{"formula": "CH₃-functionalized amorphous SiO₂ (4.1 Si-CH₃ per nm²)", "case": "one impact of a neutral 25 eV Kr atom, incident along the normal, on a line that passes 0.98 Å from H 1.2 Å above the top and 1.54 Å from H 1.4 Å above the top, slab at 0 K, at the moment of the greatest force on the projectile", "xc": "PBEsol on r2SCAN geometries", "remark": "not checked against measurements; one trajectory, not a mean; a learned potential made the glass", "potential energy change ΔE_pot from the resting slab and far-off projectile [eV]": 6.08}